{"formula": "LiInMo2O8", "sg": "C2/c", "xc": "r2SCAN", "rms vibrational amplitude of lithium along a single axis at T = 298 K [Å]": 0.135, "rms vibrational amplitude of indium along a single axis at T = 298 K [Å]": 0.071, "rms vibrational amplitude of molybdenum along a single axis at T = 298 K [Å]": 0.066, "rms vibrational amplitude of oxygen along a single axis at T = 298 K [Å]": 0.086}
{"formula": "Tl2SiSe3", "sg": "P-1", "xc": "r²SCAN+rVV10", "rms vibrational amplitude of thallium along a single axis at T = 298 K [Å]": 0.199, "rms vibrational amplitude of silicon along a single axis at T = 298 K [Å]": 0.138, "rms vibrational amplitude of selenium along a single axis at T = 298 K [Å]": 0.163}
{"formula": "K2MgV2O7", "sg": "P42/mnm", "xc": "r2SCAN", "rms vibrational amplitude of potassium along a single axis at T = 298 K [Å]": 0.166, "rms vibrational amplitude of magnesium along a single axis at T = 298 K [Å]": 0.109, "rms vibrational amplitude of vanadium along a single axis at T = 298 K [Å]": 0.099, "rms vibrational amplitude of oxygen along a single axis at T = 298 K [Å]": 0.135}
{"formula": "Cu2CdSnTeSe3", "sg": "Cm", "xc": "r²SCAN+rVV10", "rms vibrational amplitude of copper along a single axis at T = 298 K [Å]": 0.145, "rms vibrational amplitude of cadmium along a single axis at T = 298 K [Å]": 0.137, "rms vibrational amplitude of tin along a single axis at T = 298 K [Å]": 0.109, "rms vibrational amplitude of tellurium along a single axis at T = 298 K [Å]": 0.115, "rms vibrational amplitude of selenium along a single axis at T = 298 K [Å]": 0.115}
{"formula": "Zn4TeSe2S", "sg": "I-42m", "xc": "r2SCAN", "rms vibrational amplitude of zinc along a single axis at T = 298 K [Å]": 0.111, "rms vibrational amplitude of tellurium along a single axis at T = 298 K [Å]": 0.095, "rms vibrational amplitude of selenium along a single axis at T = 298 K [Å]": 0.094, "rms vibrational amplitude of sulfur along a single axis at T = 298 K [Å]": 0.094}
{"formula": "K2Na(CO3)(HCO3)·2H2O", "sg": "Pnma", "xc": "r²SCAN+rVV10", "rms vibrational amplitude of potassium along a single axis at T = 298 K [Å]": 0.145, "rms vibrational amplitude of sodium along a single axis at T = 298 K [Å]": 0.149, "rms vibrational amplitude of hydrogen along a single axis at T = 298 K [Å]": 0.184, "rms vibrational amplitude of carbon along a single axis at T = 298 K [Å]": 0.123, "rms vibrational amplitude of oxygen along a single axis at T = 298 K [Å]": 0.158}
{"formula": "Ba2P7Cl", "sg": "P21/m", "xc": "r²SCAN+rVV10", "rms vibrational amplitude of barium along a single axis at T = 298 K [Å]": 0.121, "rms vibrational amplitude of phosphorus along a single axis at T = 298 K [Å]": 0.119, "rms vibrational amplitude of chlorine along a single axis at T = 298 K [Å]": 0.173}
{"formula": "Mo6Co7", "sg": "R-3m", "xc": "r2SCAN", "rms vibrational amplitude of molybdenum along a single axis at T = 298 K [Å]": 0.069, "rms vibrational amplitude of cobalt along a single axis at T = 298 K [Å]": 0.066}
{"formula": "MgMnGe", "sg": "P4/nmm", "xc": "r2SCAN", "rms vibrational amplitude of magnesium along a single axis at T = 298 K [Å]": 0.104, "rms vibrational amplitude of manganese along a single axis at T = 298 K [Å]": 0.082, "rms vibrational amplitude of germanium along a single axis at T = 298 K [Å]": 0.083}
{"formula": "stannite Ag2ZnSnTe4", "xc": "r²SCAN+rVV10", "rms vibrational amplitude of silver along a single axis at T = 298 K [Å]": 0.184, "rms vibrational amplitude of zinc along a single axis at T = 298 K [Å]": 0.143, "rms vibrational amplitude of tin along a single axis at T = 298 K [Å]": 0.121, "rms vibrational amplitude of tellurium along a single axis at T = 298 K [Å]": 0.135}
{"formula": "GaSnAsO6", "sg": "P-31c", "xc": "r2SCAN", "rms vibrational amplitude of gallium along a single axis at T = 298 K [Å]": 0.059, "rms vibrational amplitude of tin along a single axis at T = 298 K [Å]": 0.051, "rms vibrational amplitude of arsenic along a single axis at T = 298 K [Å]": 0.050, "rms vibrational amplitude of oxygen along a single axis at T = 298 K [Å]": 0.065}
{"formula": "Rb2GeS3", "sg": "C2/m", "xc": "r²SCAN+rVV10", "rms vibrational amplitude of rubidium along a single axis at T = 298 K [Å]": 0.171, "rms vibrational amplitude of germanium along a single axis at T = 298 K [Å]": 0.130, "rms vibrational amplitude of sulfur along a single axis at T = 298 K [Å]": 0.161}